CuAl2 (copper dialuminide) in I4/mcm, #140, sulfur atoms randomly occupying aluminum lattice sites, concentration 18% on the aluminum sublattice, 11.9 per 100 sites overall, frozen ions, orientationally averaged / LDA + Kubo-Greenwood on PBEsol geometries (remark: the lattice partly rebuilt itself on relaxing) / residual resistivity ρ0: 103 uOhm cm / residual electrical resistivity normalized by defect concentration: 8.7 μΩ cm per % of sites
Al (aluminium) in Fm-3m, #225, tantalum atoms randomly occupying aluminum lattice sites, mean over directions with stationary atoms, 5.8 defects for every 100 sites of the host lattice / r²SCAN + Kubo-Greenwood on PBEsol geometries / residual resistivity ρ0: 40.6 uOhm cm / residual electrical resistivity normalized by defect concentration: 7.0 μΩ cm per % of sites